(101)-oriented alpha-cristobalite SiO2 with 4.9 Q3 Si-OH surface sites per nm², band of the antisymmetric Ru-C stretch of CH bonded to two C and Ru (mixed with the skeletal bend at CH bonded to two C and Ru; one mode per cell) at the reacting site before the step O-Ru(C5H5)* + H2O → O-Ru(OH)* + CpH (earlier: RuCp2 binds at O-H and loses Cp as CpH), simulation cell of 1.6 nm² by r²SCAN+rVV10 -> d_avg of the bonds involved in the stretching mode 2.087 angstrom, Cartesian force constant of the bonded pair projected onto the bond axis 9.7 eV/Å², contribution of the assigned motion to the band 69 %
bare Al(111), band of the Al-Cl stretch of Cl bonded to Al and Mo (mixed with the motion of the slab's own bonds; the lower in wavenumber of 2 such; 2 modes per cell) at the reacting site after the step MoCl4* → MoCl3* + Cl* (earlier: MoCl5 dissociates at its bond to Cl), 1.1 nm² cell by r²SCAN+rVV10 (remark: the product may have lower forms) -> d_avg of the bonds involved in the stretching mode 2.255 angstrom, Cartesian force constant of the bonded pair projected onto the bond axis 6.5 eV/Å², contribution of the assigned motion to the band 40 %
reaction CO* → C* + O* on Mo(110) precovered with 2.3 acac per nm², 1.75 nm² cell, acac: acetylacetonate by harmonic transition-state theory on r²SCAN+rVV10//rev-vdW-DF2 (remark: the same calculation in rev-vdW-DF2 missed its lab check on clean surfaces' barriers; the layer has a lower arrangement that the search missed) -> log₁₀ of the forward rate constant kf (s⁻¹) at 200 °C 2.4, log₁₀ of the forward rate constant kf (s⁻¹) at 300 °C 4.1, log₁₀ of the forward rate constant kf (s⁻¹) at 400 °C 5.2, log10 of the reverse reaction rate per site in s⁻¹ at unit coverages and 300 °C -12.8
oxygen vacancy near the interface of silicon (001) with SiO2, 0.1 Å into the Si from interface 1, total charge +1, reaction: Si-H-Si → Si-Si + H on a nearby anion by r²SCAN + transition-state theory with a kT/h prefactor (remark: one path at one site in one model; more than one step, with one saddle converged; the products have a lower arrangement; not checked against measurements) -> log10 of the reverse-reaction rate per second with zero-point vibrational energy correction, 125 °C 7.4, log10 of the reverse-reaction rate per second with zero-point vibrational energy correction, 400 °C 9.9
clean (0001) face of Al2O3 in the alpha phase, Cl atom (bonded to Al of the surface) of intact adsorbed SiH3Cl, adsorbate coverage of 0.73 per nm² by HSE06 ΔSCF on r²SCAN+rVV10 geometries (remark: not checked against measurements; partly dissociated, with a bond stretched by over 18%; at best metastable, as a reacted form is lower; a bond of the surface opens) -> Cl 2p3/2 BE shift (reference: Cl attached to Si in SiH3Cl vapor) -1.83 eV
e + SeH(NiPr2) → NiPr2 + SeH+ + 2e (dissociative ionization, gas phase) by ωB97M-V//ωB97X-D3(BJ) (remark: not checked against measurements) -> thermodynamic threshold energy at 0 K 11.67 eV
wurtzite AlN with Ca on 8.33% of the cation sites and Hf on 8.33% of the cation sites, (0001) film at -2% biaxial strain, one quasi-random Al40Ca4Hf4N48 cell, uniform polarization reversal through the layered hexagonal structure by HSE06 on r²SCAN+rVV10 geometries -> computed VBM–CBM gap (at the transition state) 3.14 eV
deprotonation of aqueous [Ag(C2H4NO2)(H2O)3] to give [Ag(C2H4NO2)(OH)]⁻, 2 H2O and H⁺, ligand, in any protonation state: glycinate by ωB97M-V/SMD//B3LYP-D4 with no outer waters and a literature proton hydration energy (remark: this method missed its lab check; the method's mean absolute error on like measurements is 4.1 log units) -> acid dissociation exponent at 25 °C 9.2, standard molar Gibbs energy of reaction at 25 °C 52.4 kJ mol⁻¹
pristine Ru(0001), band of the antisymmetric N-C stretch of CH3 bonded to N (mixed with the rock of CH3 bonded to N; the lower in wavenumber of 2 such; one mode per cell) at the reacting site after the step Hf(NMe2)4 → Hf(NMe2)3* + NMe2*, simulation cell of 1.0 nm² by r²SCAN+rVV10 (remark: the product may have lower forms) -> d_avg of the bonds involved in the stretching mode 1.464 angstrom, Cartesian force constant of the bonded pair projected onto the bond axis 18.2 eV/Å², contribution of the assigned motion to the band 47 %
gas-phase dissociative electron attachment e⁻ + SbMe2(tBu) → SbMe(tBu)⁻ + CH3 by CCSD(T)//ωB97X-D3(BJ) (remark: not checked against measurements) -> thermodynamic threshold energy at 0 K 1.44 eV
zinc-blende ZnSe in F-43m, titanium-for-zinc substitution, spin-polarized, total moment 1 μB at charge state +1 and 2 μB at charge state 0 by hybrid DFT (HSE06) (remark: such values missed their lab check) -> reorganisation energy λ for q = +1, starting at the q = 0 equilibrium geometry 0.31 eV, Huang–Rhys factor in charge state +1, starting from the geometry of charge state 0 14, 1D effective phonon energy ħΩ, charge +1, +1/0 CCD 21 meV, reorganisation energy λ for q = 0, starting at the q = +1 equilibrium geometry 0.31 eV, Huang–Rhys factor in charge state 0, starting from the geometry of charge state +1 14, 1D effective phonon energy ħΩ, charge 0, +1/0 CCD 21 meV
product complex for the gas-phase protonolysis reaction PtF6 + N2H4 → Pt(NH2NH)F5 + HF, spin triplet by ωB97X-D3(BJ) -> platinum–fluorine distance for the bond that the reaction cleaves 3.63 angstrom, Mayer bond index of the Pt-F bond that the reaction cleaves 0.00, hydrogen–nitrogen distance for the bond that the reaction cleaves 2.74 angstrom, Mayer bond index of the H-N bond that the reaction cleaves 0.00, separation of the platinum and nitrogen atoms between which the reaction forms a bond 2.01 angstrom, Mayer bond index of the Pt-N bond that the reaction creates 0.71
wet-etch reaction in which aqueous NH2O⁻ breaks the Si-Si bond of silicon modeled as a Si(SiH3)3-SiH3 cluster, microsolvated by 3 extra waters, 1 mol/L etchant, associative route by r²SCAN-D4/SMD//B3LYP-D4 (remark: this method missed its lab check; the change with temperature is unreliable) -> log10 of the Eyring rate constant per bond (s⁻¹) at 80 °C and 1 M etchant -2.3
3C-silicon carbide in F-43m, gold-for-silicon substitution, spin-polarized, total moment 2 μB at charge state -1 and 1 μB at charge state -2 by HISS (remark: the spin is unsure; such values missed their lab check) -> reorganisation energy λ for q = -1, starting at the q = -2 equilibrium geometry 0.28 eV, Huang–Rhys factor in charge state -1, starting from the geometry of charge state -2 5.5, 1D effective phonon energy ħΩ, charge -1, -1/-2 CCD 41 meV, reorganisation energy λ for q = -2, starting at the q = -1 equilibrium geometry 0.28 eV, Huang–Rhys factor in charge state -2, starting from the geometry of charge state -1 5.4, 1D effective phonon energy ħΩ, charge -2, -1/-2 CCD 42 meV
In-Ga-O in the amorphous phase (In:Ga at. ratio 1:5), O atom (bonded to 3 Ga; 3.11 Å from the defect) at interstitial H (charge -1; as a hydroxyl; nearest metals Ga at 2.3 Å, Ga at 2.6 Å, In at 2.7 Å, Ga at 2.8 Å and Ga at 3.1 Å) by DFT (r2SCAN) (remark: not checked against measurements; a learned potential made the glass; metals trap two of the electrons, and in HSE06 such forms are almost never as stable as charge +1; without the cell's charged background, about 0.2 eV higher per unit of positive charge; with the core hole its sign may differ) -> initial-state O 1s core-level shift (CLS) from the mean O binding energy in the defect-free film -0.13 eV, initial-state O 1s core-level binding energy shift relative to the same atom in the defect-free structure -0.02 eV
zirconium carbide in Fm-3m, Rh in solid solution, rich limits from the elemental reference phases or the onset of spontaneous vacancy formation, neglecting secondary compound phases by DFT (r2SCAN) (remark: this method missed its lab check; this route is in doubt) -> equilibrium Ea for Zr-vacancy-assisted diffusion from the ground-state site, Zr-rich 11.20 eV, activation energy for Zr-vacancy-mediated diffusion at equilibrium under C-rich conditions, referenced to the most stable site 9.59 eV